Simulation summary

ScSeS in P-1 was studied in r²SCAN, where its volume equals 21.5 Å³ per atom.
Within r2SCANh, ZnHg$_{3}$Te$_{4}$ in I-42m is found to have a net moment of 0.00 μB per atom.